Simulation summary

1. atomic N adsorbed on amorphous HfO2 with 6.7 F per nm², coverage 0.84 per nm²: rev-vdW-DF2//r2SCAN+rVV10 (remark: not checked against measurements; one small patch, and a learned potential made the glass; the surface is metastable, as it has a lower form; a bond of the surface opens) adsorption energy (negative if bound) -1.94 eV, adsorption energy (against half a free N2 molecule) 3.22 eV
2. BCl3/Ge(100)-p(2×2), clean surface with buckled dimers, non-dissociative adsorption, θ = 0.78 nm⁻²: ωB97M-V//r2SCAN+rVV10 (remark: the same calculation in r2SCAN+rVV10 missed its lab check; partly dissociated, with a bond stretched by over 18%; at best metastable, as a reacted form is lower in r2SCAN+rVV10) adsorption energy (negative if bound) -1.04 eV
3. C2H2/Si(100)-p(2×2), clean surface with buckled dimers, non-dissociative adsorption, θ = 0.85 nm⁻²: ωB97M-V//r2SCAN+rVV10 (remark: the same calculation in r2SCAN+rVV10 missed its lab check) adsorption energy (negative if bound) -3.03 eV
4. F2/α-quartz SiO2(0001), geminal silanol density 9.7 nm⁻², non-dissociative adsorption, θ = 0.70 nm⁻²: rev-vdW-DF2//r2SCAN+rVV10 (remark: the same calculation in r2SCAN+rVV10 missed its lab check; at best metastable, as a reacted form is lower in r2SCAN+rVV10) adsorption energy (negative if bound) -0.11 eV
5. Ru(PhEt)(chd) adsorbed on Ru(0001) precovered with 7.5 NH per nm², 1.59 nm² cell, PhEt: ethylbenzene, chd: 1,3-cyclohexadiene: rev-vdW-DF2 (remark: this method missed its lab check on clean surfaces) adsorption energy (negative if bound) -0.98 eV
6. COS adsorbed on β-Si3N4(0001) with 6.0 NH2 and 6.0 NH per nm², coverage 0.67 per nm², intact: HSE06-D3//r2SCAN+rVV10 (remark: not checked against measurements) adsorption energy (negative if bound) -0.30 eV
7. surface-bound SiO on silicon-terminated CoSi2(111): RPBE//rev-vdW-DF2 (remark: the same calculation in rev-vdW-DF2 missed its lab check) adsorption energy (negative if bound) -1.92 eV, formation energy (against H2O(g), SiH4(g) and H2(g)) -0.57 eV
8. SiH4 on Cl-covered, Si-terminated TiSi2(111) (C54 phase, Cl coverage 7.3 nm⁻²), slab area 1.36 × 10⁻¹⁴ cm² per cell: rev-vdW-DF2 (remark: this method missed its lab check on clean surfaces; the surface itself rearranges; the layer rearranges into a lower form than its reference; may include a further rebuilding of the surface) adsorption energy (negative if bound) -0.28 eV
9. Mo(N(CH3)2)4 adsorbed on Mo(110) precovered with 3.4 C2H5 per nm², 1.75 nm² cell: r2SCAN+rVV10//rev-vdW-DF2 (remark: the same calculation in rev-vdW-DF2 missed its lab check on clean surfaces) adsorption energy (negative if bound) -2.66 eV
10. H2S/Pd(111), clean surface, non-dissociative adsorption, θ = 0.95 nm⁻²: rev-vdW-DF2 (remark: the same calculation in r2SCAN+rVV10 missed its lab check) adsorption energy (negative if bound) -0.96 eV
11. BuNH2 adsorbed on bare θ-TaN(0001), ending in Ta, non-dissociative adsorption, θ = 1.12 nm⁻²: vdW-DF2 (remark: the same calculation in r2SCAN+rVV10 missed its lab check; the surface is metastable, as it has a lower form) adsorption energy (negative if bound) -1.24 eV
12. ClF3 adsorbed on hydroxylated anatase TiO2(001) with 4.7 × 10¹⁴ terminal OH per cm², non-dissociative adsorption, θ = 0.78 nm⁻²: r2SCAN+rVV10 (remark: not checked against measurements; partly dissociated, with a bond stretched by over 18%; the real surface's reconstruction is left out) adsorption energy (negative if bound) -1.12 eV